First-principles data

Formula & Space group & System & Functional & Remark & Result \\
\hline
CrMn$_{2}$Ga(110) surface & P4/mmm, no. 123 & t$_{film}$ = 8.0 Å & PBEsol & doubtful & average DOS within approximately ±0.2 eV of the Fermi level 0.870 states/eV per atom; spin polarization around the Fermi energy -34.31 %; largest atomic spin magnetic moment 2.241 μ_B \\
Sc$_{6}$RuGe$_{2}$(10-10) surface & P-62m, no. 189 & t$_{film}$ = 6.2 Å & r2SCAN & - & average DOS within approximately ±0.2 eV of the Fermi level 0.779 states/eV per atom \\
Sc2In2GaN5 & C2/m & (110) surface, 12.1 Å film & AM05 & - & ionization energy 3.92 eV \\
ScOF & Pnma & P substituting for O, 1 in 16 & AM05 & doubtful: it includes the strain energy of another functional's geometry & energy of substitution 8.89 eV \\
HfZrNb2Se6Te2 & Pm & - & PET-OMAD-S (machine-learned potential) & doubtful: it includes the strain energy of another functional's geometry & ΔE$_{mix}$ vs. Pm HfNbSe$_{3}$Te and Pm ZrNbSe$_{3}$Te 1.871 meV per atom \\
Fe6Ge2P & P-62m & - & MACE-MPA-0 (machine-learned potential) & - & elastic stiffness constant C$_{44}$ 79.50 GPa; VRH Poisson's ratio 0.331; polycrystalline P-wave velocity 5.176 km s⁻¹; S-wave velocity of the polycrystalline material 2.603 km s⁻¹; Θ$_{D}$ (elastic) 381.4 K \\
MnFe$_{2}$Co & P-6m2, no. 187 & - & SevenNet-l3i5 (machine-learned potential) & - & E$_{form}$ -0.11 eV per atom \\
CaCuBN & P4/nmm, no. 129 & - & LDA & - & average DOS within approximately ±0.4 eV of the Fermi level 0.264 states/eV per atom \\
Ba2AgB2S6 & C2/m & - & r2SCAN+D3(BJ) & - & average volume per atom 22.8 Å^3/atom \\
Rh$_{6}$NiAl$_{5}$ & Cmmm, no. 65 & - & HSE06 & - & computed band-gap energy 0.00 eV \\
TaSn2 & Fddd & (010) surface, 9.8 Å film & r2SCAN & - & average DOS within approximately ±0.2 eV of the Fermi level 0.571 states/eV per atom \\
KHI2 & I4/mcm & (100) surface, 11.8 Å film & HSE06 & - & EA 1.82 eV \\